First-principles data

PW91 gives Sb<sub>Pb</sub> (next to 1 Se and 5 Te) in Pb<sub>3</sub>SnSeTe<sub>3</sub> [No. 123] (substitution level 1/12) a calculated gap between filled and empty levels of 0.000 eV.
DFT (LDA) gives Si<sub>P</sub> (site 1 of 5) in ordered Ga<sub>0.8</sub>Al<sub>0.2</sub>P [No. 160] (20% Si doping) a calculated gap between filled and empty levels of 0.000 eV.
DFT-PBEsol predicts that Cd<sub>Al</sub> in intermetallic RuAl<sub>2</sub> [No. 70] (substitution level 1/16) has a calculated gap between filled and empty levels of 0.000 eV.
vdW-DF-C09 predicts that BiSb<sub>3</sub>SeTe<sub>5</sub> [No. 8] has a calculated gap between filled and empty levels of 0.020 eV.
DFT-PBEsol gives C<sub>Sn</sub><sup>0</sup> (site 1 of 2) in Sn<sub>2</sub>Si<sub>7</sub>C [No. 1] (30-atom supercell) a calculated gap between filled and empty levels of 0.061 eV.
DFT (LDA) gives Ti<sub>In</sub> in InTaS<sub>2</sub>Se<sub>2</sub> [No. 6] (substitution level 1/4) a calculated gap between filled and empty levels of 0.000 eV.
PBE0 predicts that V<sub>Ge</sub><sup>0</sup> (site 1 of 2) in ordered Ge<sub>1.5</sub>Si<sub>1.5</sub>N<sub>4</sub> [No. 5] (28-atom supercell) has a calculated gap between filled and empty levels of 2.103 eV, a net spin moment of the cell of 4 μB and a largest spin moment on one atom of 0.526 μB.
DFT-PBEsol predicts that Al<sub>Ge</sub> (site 2 of 5) in ordered Ge<sub>0.625</sub>Si<sub>0.375</sub> [No. 156] (substitution level 1/20) has a calculated gap between filled and empty levels of 0.000 eV.
DFT-r2SCAN gives Sn<sub>V</sub> in α-V<sub>2</sub>O<sub>5</sub> (12.5% Sn doping) a calculated gap between filled and empty levels of 1.550 eV.
DFT-PBEsol gives Bi<sub>Sn</sub> in SnSSe [No. 109] (substitution level 1/8) a calculated gap between filled and empty levels of 0.000 eV.
DFT-r2SCAN predicts that P<sub>S</sub> (next to 3 Ge) in ordered Sn<sub>0.5</sub>Ge<sub>0.5</sub>S<sub>2</sub> [No. 164] (substitution level 1/16) has a calculated gap between filled and empty levels of 0.104 eV.
DFT (LDA) predicts that indium telluride (InTe) [No. 194] has a calculated gap between filled and empty levels of 0.181 eV.
DFT-PBEsol predicts that Na<sub>Ba</sub> in Ba<sub>2</sub>H<sub>3</sub>NO<sub>6</sub> [No. 189] (substitution level 1/4) has a calculated gap between filled and empty levels of 0.000 eV.
DFT (LDA) predicts that P<sub>S</sub> in ordered MoS<sub>0.5</sub>Se<sub>1.5</sub> [No. 187] (substitution level 1/6) has a calculated gap between filled and empty levels of 0.000 eV.
DFT-HSE06 gives Au<sub>Zn</sub> in ordered Mg<sub>0.5</sub>Zn<sub>0.5</sub>O [No. 166] (6.25% gold-substituted, -1.5% equibiaxial strain in (0001) ∥ cubic {111}) a calculated gap between filled and empty levels of 0.000 eV, a net spin moment of the cell of 1 μB and a largest spin moment on one atom of 0.496 μB.
DFT-r2SCAN predicts that a neutral Cd vacancy (next to 1 S and 3 Se) in Cd2SSe [P3m1] (32-atom cell) has a calculated gap between filled and empty levels of 0.000 eV.